{"formula": "MoO2I2 adsorbed on B-precovered Mo(321) with 16.2 B atoms per nm²", "case": "slab cell with a surface area of 1.11 nm²", "xc": "rev-vdW-DF2", "remark": "it may split as it lands; the search may have missed a lower arrangement of the layer", "longest Mo-O bond length within the adsorbate [Å]": 2.13}
{"formula": "tetragonal MoSi2", "sg": "I4/mmm", "case": "Mn_Si defect, element-rich limits at μ_i = μ_i(pure element) or where a vacancy formation energy reaches zero, other compounds neglected", "xc": "DFT (r2SCAN)", "remark": "not checked against measurements; may not be converged with the cell's size", "solution energy (Mo-rich, Mn from bulk Mn) [eV]": 0.60, "solution energy (Si-rich, Mn from bulk Mn) [eV]": 1.31}
{"formula": "a-In-Ga-O (cation ratio In:Ga = 2:1)", "case": "O atom (neighbours Ga at 1.83 Å (which has 3 O), Ga at 1.95 Å (5 O), In at 2.23 Å (6 O); 2.86 Å from the defect) at an O vacancy (charge +1; the missing O was bonded to 2 In and 1 Ga; nearest metals Ga at 1.8 Å, In at 2.1 Å, In at 2.3 Å, In at 3.2 Å and Ga at 3.3 Å)", "xc": "HSE06 on r²SCAN geometries", "remark": "not checked against measurements; a learned potential made the glass; the structure isn't a minimum in HSE06; it may ionize in a larger cell; this form is never the stable one in HSE06", "isotropic ¹⁷O hyperfine coupling [MHz]": -67.5, "principal ¹⁷O hyperfine value (smallest in size) [MHz]": -56.3, "principal ¹⁷O hyperfine value (middle in size) [MHz]": -57.0, "principal ¹⁷O hyperfine value (largest in size) [MHz]": -89.2}
{"formula": "anatase TiO2:In,F (1 In replacing Ti, 1 F replacing O, 16-formula-unit cell)", "case": "energetically preferred among the configurations studied, free of stress, space group No. 25 (Pmm2), a ≤ b (ideal anatase host axes)", "xc": "PBEsol on r²SCAN+rVV10 geometries", "remark": "not checked against measurements", "mean Born effective charge of Ti along a [e]": 6.29, "mean Born effective charge of Ti along b [e]": 6.48, "mean Born effective charge of Ti along c [e]": 5.60, "mean Born effective charge of In along a [e]": 3.60, "mean Born effective charge of In along b [e]": 3.87, "mean Born effective charge of In along c [e]": 3.94}
{"formula": "monoclinic ZrO2", "case": "Pd_Zr defect, charge -3, spin 1/2, about C1 symmetry, nucleus: O with 3 Zr at 2.12 to 2.17 Å and 1 Pd at 2.26 Å, 2.26 Å from the atom with the most spin", "xc": "r²SCAN on HSE06 geometries", "net spin on the atom (in its Voronoi cell) [electrons]": 0.076}
{"formula": "α-quartz SiO2", "sg": "P3_221", "case": "(S_O–Al_Si) defect complex, net charge +3 e", "xc": "DFT (r2SCAN)", "remark": "such values missed their lab check", "initial-state O 1s binding-energy shift from the perfect crystal (one atom 4.2 Å from the defect's centre) [eV]": 3.03, "initial-state Si 2p binding-energy shift from the perfect crystal (one atom 4.5 Å from the defect's centre) [eV]": 3.44}
{"formula": "clean β-Si3N4(0001) surface", "case": "F atom (bonded to C; F-C 1.30 Å; one of 2 alike) of intact adsorbed hexafluorobutadiene, θ = 0.67 nm⁻²", "xc": "r²SCAN+rVV10", "remark": "the surface is metastable, as it has a lower form; at best metastable, as a reacted form is lower", "height above the adsorbate-free surface's top heavy atom [Å]": 4.1}
{"formula": "monoclinic (P21/c) Hf0.5Zr0.5O2 with Al on 3.12% of cation sites and H on 1.56% of anion sites", "case": "fully relaxed, single Zr16Hf15AlO63H SQS", "xc": "r²SCAN+rVV10", "mean Bader charge of Al [e]": 2.58, "mean Bader charge of Hf [e]": 2.72, "mean Bader charge of Zr [e]": 2.68, "mean Bader charge of O [e]": -1.36, "mean Bader charge of H [e]": -0.62}
{"formula": "AlCl* on Al/Cu-terminated η2-CuAl(001) (b < c < a)", "case": "slab cell with a surface area of 1.23 nm²", "xc": "r²SCAN+rVV10//rev-vdW-DF2", "remark": "not checked against measurements", "mean adsorption energy per adsorbate (negative if bound) (0.8 per nm²) [eV]": -2.16, "mean adsorption energy per adsorbate (negative if bound) (1.6 per nm²) [eV]": -2.48, "mean adsorption energy per adsorbate (negative if bound) (2.4 per nm²) [eV]": -2.49, "mean adsorption energy per adsorbate (negative if bound) (3.2 per nm²) [eV]": -2.52, "mean adsorption energy per adsorbate (negative if bound) (4.1 per nm²) [eV]": -2.53, "mean adsorption energy per adsorbate (negative if bound) (5.7 per nm²) [eV]": -2.50}
{"formula": "ZnEt2 adsorbed on fluorinated rutile SnO2(110), with 4.7 terminal F and 4.7 bridging F per nm²", "case": "coverage 0.78 per nm², reacted: its Zn on 2 F and 1 O, rearranged, and in the adsorbate 2 Zn-C bonds opened and 1 Zn-H and 1 C-C bonds formed", "xc": "r²SCAN+rVV10", "remark": "not checked against measurements; electrons probably enter the slab's conduction band, so it's sensitive to the cell and method; depends on the slab's thickness; other products may be lower", "reactive adsorption energy from the gas (negative if exothermic) [eV]": -2.58}
{"formula": "amorphous Ga2O3", "case": "O atom (neighbours Ga at 1.81 Å (which has 4 O), Ga at 1.85 Å (5 O), Ga at 1.96 Å (3 O); 2.5 Å from the defect) at an O vacancy (charge 0; the missing O was bonded to 2 Ga; nearest metals Ga at 1.4 Å, Ga at 1.6 Å, Ga at 2.7 Å, Ga at 3.6 Å and Ga at 3.6 Å)", "xc": "LAK ΔSCF on r²SCAN geometries", "remark": "not checked against measurements; a learned potential made the glass", "core-level O 1s binding-energy shift (relative to its element's mean in the defect-free film) [eV]": 0.36}
{"formula": "corundum (Al2O3)", "case": "Ta_Al defect, M_tot = 1 μ_B at q = -3, M_tot = 0 μ_B at q = -4, metastable state at q = -3", "xc": "HISS + one-dimensional multiphonon theory with HSE06 coupling", "remark": "one charge is never the lowest (negative U); an unsure charge correction; other routes probably dominate; the repulsion is overstated; such values missed their lab check badly, and real capture can be far faster", "direct multiphonon capture cross-section at 300 K (electron capture at charge -3) [cm²]": 2e-23}
{"formula": "substitutional gallium on an ruthenium site in a-Ru50Zr50", "case": "average over sites", "xc": "PBEsol on r²SCAN geometries", "remark": "not checked against measurements; a learned potential made the glass", "substitution energy (against bulk Ga and bulk Ru) [eV]": -0.67}
{"formula": "amorphous In-Zn oxide (In:Zn = 1:2)", "case": "O atom (bonded to 2 In and 2 Zn; 3.48 Å from the defect) at interstitial H (charge -1; as H on metal; nearest metals Zn at 1.7 Å, Zn at 2.0 Å, In at 2.0 Å, In at 2.8 Å and Zn at 3.3 Å)", "xc": "LAK on r²SCAN geometries", "remark": "such values missed their lab check; a learned potential made the glass; it may ionize in a larger cell; usually not the lowest form at this charge", "quadrupole coupling C_Q of ¹⁷O [MHz]": 2.26}
{"formula": "non-crystalline In–Ga–Zn oxide with [In]:[Ga]:[Zn] = 2:1:1", "case": "In atom (neighbours O at 2.11, 2.18, 2.21, 2.22, 2.28 and 2.39 Å; nearest metal Zn at 3.06 Å; 5.0 Å from the defect) at an O vacancy (charge +1; the missing O was bonded to 2 In, 1 Ga and 1 Zn; nearest metals Ga at 2.2 Å, Zn at 2.2 Å, In at 2.4 Å, In at 2.7 Å and In at 3.2 Å)", "xc": "HSE06 on r²SCAN geometries", "remark": "not checked against measurements; a learned potential made the glass; this method's Ga and In couplings were 30 to 70% too small in two measured radicals; the isotropic part lacks core polarization; this form is never the stable one in HSE06", "isotropic ¹¹⁵In hyperfine coupling [MHz]": 64.4, "principal ¹¹⁵In hyperfine value (smallest in size) [MHz]": 62.3, "principal ¹¹⁵In hyperfine value (middle in size) [MHz]": 62.5, "principal ¹¹⁵In hyperfine value (largest in size) [MHz]": 68.4}
{"formula": "amorphous In-Ga-Zn oxide (In:Ga:Zn = 1:2:1)", "case": "O atom (bonded to 2 In and 2 Ga; 3.10 Å from the defect) at interstitial H (charge +1; as a hydroxyl; nearest metals Ga at 2.3 Å, In at 2.6 Å, Ga at 2.8 Å, Ga at 2.8 Å and Ga at 2.9 Å)", "xc": "DFT (r2SCAN)", "remark": "not checked against measurements; a learned potential made the glass; without the cell's charged background, about 0.2 eV higher per unit of positive charge; with the core hole its sign may differ", "initial-state O 1s binding-energy shift (relative to its element's mean in the defect-free film) [eV]": 0.06, "initial-state O 1s binding-energy shift (relative to the same atom without the defect) [eV]": 0.00}
{"formula": "GaN", "case": "(Mn_Ga–F_N) defect complex, charge +1, spin 5/2, about Cs symmetry, nucleus: Ga with 4 N at 1.92 to 1.96 Å, 3.12 Å from the atom with the most spin, mean of 2 alike", "xc": "hybrid DFT (HSE06)", "quadrupole coupling eQVzz/h of ⁶⁹Ga [MHz]": -6.85, "field-gradient asymmetry η": 0.10, "net spin on the atom (in its Voronoi cell) [electrons]": 0.008, "net s spin on the atom (in its PAW sphere) [electrons]": 0.002, "net p spin on the atom (in its PAW sphere) [electrons]": 0.003, "net d spin on the atom (in its PAW sphere) [electrons]": 0.002}
{"formula": "silicon oxycarbide (amorphous, 9 at% C, 0 at% H, model formula Si42C10O64)", "case": "reaction Si-O + CH3OH → Si-OCH3 + H-O of one molecule with one Si-O bond, one site chosen for a low-lying TS, d(Si–O) = 1.67 Å, ∠Si–O–Si = 133°, 4 O on the attacked Si, 2 Si on the leaving O", "xc": "PBE0-D3(BJ) on r²SCAN+rVV10 geometries", "remark": "not checked against measurements; the glass is a bond-switching model; other bonds change too", "energy of the molecule beside the bond before it reacts (relative to the free gas and the empty glass) [eV]": -0.90}
{"formula": "the gas-phase ligand exchange Ti(N(CH3)2)4 + SiH(CH3)3 → TiH(N(CH3)2)3 + Si(CH3)3(N(CH3)2)", "xc": "PBE0-D3(BJ)//ωB97X-D3(BJ)", "remark": "not checked against measurements", "reaction enthalpy at 298 K [kJ/mol]": 43.6}
{"formula": "monoclinic HfO2(-111) hydroxylated to 2.3 bridged and 2.3 terminal OH groups/nm²", "case": "F atom (bonded to S; 2.6 Å above the adsorbate-free surface's top heavy atom) of intact adsorbed SF4, θ = 0.76 nm⁻²", "xc": "r²SCAN ΔSCF on r²SCAN+rVV10 geometries", "remark": "not checked against measurements; partly dissociated, with a bond stretched by over 18%; at best metastable, as a reacted form is lower", "core-level F 1s binding-energy shift (relative to F bonded to S in gaseous SF4, 1.56 Å from its heavy neighbour) [eV]": -2.65, "initial-state part of the F 1s shift (relative to F bonded to S in gaseous SF4, 1.56 Å from its heavy neighbour) [eV]": -0.98, "final-state (screening) part of the F 1s shift (relative to F bonded to S in gaseous SF4, 1.56 Å from its heavy neighbour) [eV]": -1.67}
{"formula": "metathesis reaction PtF6(g) + SiH3N(CH3)2(g) → Pt(N(CH3)2)F5(g) + SiH3F(g)", "xc": "transition-state theory with Eckart tunneling on ωB97M-V//ωB97X-D3(BJ)", "remark": "not checked against measurements; in ωB97M-V at 300 °C it's limited by collisions, so only an upper bound; one step's saddle wasn't found in DFT; needs a change of spin, so may be far slower; overstated, as the saddle lies below the reactants; a path in another spin may be far faster; strong spin-orbit coupling is left out", "log10 of the reaction probability per collision (100 °C, triplet path, high-pressure limit)": 0.0, "log10 of the reaction probability per collision (200 °C, triplet path, high-pressure limit)": 0.0, "log10 of the reaction probability per collision (300 °C, triplet path, high-pressure limit)": 0.0, "log10 of the reaction probability per collision (400 °C, triplet path, high-pressure limit)": 0.0}
{"formula": "wurtzite Al0.75Sc0.25N with 4.17% of the anions replaced by As", "case": "zero stress, one Al36Sc12N46As2 SQS supercell, coherent switching path through the planar layered-hexagonal structure", "xc": "HSE06 on r²SCAN+rVV10 geometries", "remark": "not checked against measurements", "switching barrier [meV per formula unit]": 206.6}
{"formula": "amorphous Si2N2O slab bearing 1.7 NH2, 3.4 OH and 3.4 NH per square nanometer of surface", "case": "band of the O-H stretch of weakly hydrogen-bonded OH bonded to Si (one mode per cell), 1.2 nm² per periodic cell", "xc": "rev-vdW-DF2", "remark": "not checked against measurements; one small patch, and a learned potential made the glass", "infrared intensity (per cell, field normal to the surface) [km/mol]": 14}
{"formula": "oxygen interstitial in the subsurface region of ZrSi2(021) (Si-terminated)", "case": "axes c < a < b, the most weakly bound atom of an adsorbed layer of 4.9 O atoms/nm² (3 per cell), with the others left on the surface, most stable site 2.58 to 5.16 Å deep", "xc": "rev-vdW-DF2", "remark": "this method missed its lab check on pure metals", "energy relative to O on the surface [eV]": 1.75}